Task: estimate the r2SCAN+rVV10 result for a Ta atom (bonded to H and 5 Cl) of intact adsorbed TaCl5 on H-terminated Si(100)-(2×1) (one H per dimer atom) (coverage 0.85 per nm²).
Answer: tantalum–hydrogen bond length 2.01 Å, shortest Ta–Cl bond length 2.25 Å, length of the longest tantalum–chlorine bond 2.33 Å and vertical offset Δz from the highest non-H atom of the pre-adsorption surface 3.2 Å